| compound | case | method | remark | result |
|---|---|---|---|---|
| 4H-SiC | Os-for-Si substitution, most stable geometry for each charge state | HSE06 | not checked against measurements | lowest diagonal component of the elastic dipole tensor in its principal axes, for charge state +1 and a Fermi level at the valence band edge (positive if it swells the crystal) 3.9 eV; middle of the three eigenvalues of the elastic dipole P, charge state q = +1, Fermi level pinned at the VBM, P > 0 for expansion 9.2 eV; largest eigenvalue of the defect force-dipole tensor at charge +1, with the Fermi level at the valence band edge (positive when the defect expands the lattice) 10.9 eV |
| ferroelectric orthorhombic HfO2 | Ti–C defect pair (Ti_{Hf}–C_{O}), most stable geometry for each charge state | DD-r2SCAN | the pair may not be bound; the supercell may bias an open shell's anisotropy; not checked against measurements | lowest diagonal component of the elastic dipole tensor in its principal axes, for charge state -3 and a Fermi level at the valence band edge (positive if it swells the crystal) 8.3 eV; middle of the three eigenvalues of the elastic dipole P, charge state q = -3, Fermi level pinned at the VBM, P > 0 for expansion 18.6 eV; largest eigenvalue of the defect force-dipole tensor at charge -3, with the Fermi level at the valence band edge (positive when the defect expands the lattice) 22.6 eV |